Simulation summary

crystal; symmetry; case; method; mean distance to the nearest neighbour [Å]; distance between the film's outermost nuclei [Å]; shortest distance between two atoms [Å]
MgPdAu6; Fmmm; (110) surface, 4.7 Å film; DFT-r2SCAN; 2.810; 2.562; 2.716
(110)-oriented Ti3InAl2 surface; #123; 4.0 Å film; DFT-r2SCAN; 2.760; 2.405; 2.717
(001)-oriented Pd2Au surface; #15; 4.6 Å film; DFT-r2SCAN; 2.770; 2.451; 2.758
VRu3; Pm-3m; (111) surface, 6.5 Å film; DFT-r2SCAN; 2.585; 4.241; 2.535